| Compound | Symmetry | Method | Result | measured |
|---|---|---|---|---|
| CsCaCO3F | P-62m | HSE06 hybrid DFT | computed smallest direct gap 6.38 eV; computed Eg^SOC 6.39 eV | - |
| C13H13N3OS | P2_1 | r2SCAN+rVV10 | computed smallest direct gap 2.36 eV | - |
| FeRaO3 | R3m | HSE06 hybrid DFT | computed smallest direct gap 2.05 eV; computed Eg^SOC 1.96 eV | - |
| SbSeBr | Pnma | r2SCAN+rVV10 | computed smallest direct gap 1.68 eV; computed Eg^SOC 1.51 eV | band gap = 1.84 eV (SbSI type) |
| ReK3Cl7 | Cm | HSE06 hybrid DFT | computed smallest direct gap 3.13 eV | - |
| SnUS4 | C2/m | r2SCAN+rVV10 | computed smallest direct gap 0.42 eV; computed Eg^SOC 0.00 eV | - |
| HgTlIBr2 | P2_1/m | HSE06 hybrid DFT | computed smallest direct gap 3.07 eV; computed Eg^SOC 2.79 eV; computed lowest direct bandgap including spin-orbit interaction 2.88 eV | - |
| AgZn2InTe4 | I-42m | GW (G₀W₀@r2SCAN) | computed smallest direct gap 1.65 eV; quasiparticle weight at the valence band maximum 0.77; CBM quasiparticle weight Z 0.79; computed Eg^SOC 1.42 eV; computed lowest direct bandgap including spin-orbit interaction 1.42 eV | - |
| CsCoPu2S4 | Cmcm | HSE06 hybrid DFT | computed smallest direct gap 0.70 eV | - |
| SnCdCu2Te2S2 | Fmm2 | HSE06 hybrid DFT | computed smallest direct gap 0.56 eV; computed Eg^SOC 0.49 eV; computed lowest direct bandgap including spin-orbit interaction 0.49 eV | - |
| C3H14AgClN6OS3 | P-1 | HSE06 hybrid DFT | computed smallest direct gap 4.12 eV; computed Eg^SOC 4.10 eV | - |
| CoCdCl4 | C2/m | HSE06 hybrid DFT | computed smallest direct gap 4.39 eV | - |